compound & system & theory & remark & core-level O 1s binding energy (from the vacuum level of the adsorbate-free surface, calibrated to one measured line) [eV] & core-level O 1s binding-energy shift (relative to the substrate's own line) [eV] \\
\hline
α-cristobalite SiO2(101) with 4.9 single silanols per nm² & surface O atom (bonded to 2 Si, and to Y of the adsorbate; 1.7 Å below the adsorbate-free surface's top heavy atom) beside the adsorbed product of the step Y-O-H* + HfCl4 → Y-O-HfCl3* + HCl (earlier: YCp3 binds at O-H and loses Cp as CpH, then H2O replaces the grafted group's Cp with OH, releasing CpH (twice)), coverage 0.61 per nm² & HSE06 ΔSCF on r²SCAN+rVV10 geometries & its lab check passed, but had no case like this; one OH had gained or lost an atom beforehand, which the equation doesn't show; the product may have lower forms & 538.55 & 0.59 \\
clean monoclinic HfO2(-111) surface & surface O atom (bonded to 3 Hf, and to Hf of the adsorbate; 0.4 Å below the adsorbate-free surface's top heavy atom) beside intact adsorbed HfCl4, surface concentration Γ = 0.76 nm⁻² & PBEsol ΔSCF on r²SCAN+rVV10 geometries & its lab check passed, but had no case like this; partly dissociated, with a bond stretched by over 18% & 535.82 & 0.17 \\
am-Al2O3 with a surface F concentration of 7.2 at./nm² & surface O atom (bonded to H and 2 Al; donating an H bond to F; 2.0 Å below the adsorbate-free surface's top heavy atom) beside reacted HF (split into F (on Al) and H (on O)), surface concentration Γ = 0.90 nm⁻² & PBEsol ΔSCF on r²SCAN+rVV10 geometries & its lab check passed, but had no case like this; one small patch, and a learned potential made the glass; the surface is metastable, as it has a lower form; other products may be lower & 539.55 & 1.81 \\